| Crystal | Space group | Method | Average volume per atom [A^3/atom] |
|---|---|---|---|
| cubic ZnRh | Pm-3m | PBEsol | 13.2 |
| Co2Ni2GeSi3 | Pm | GFN1-xTB (tight binding) | 12.9 |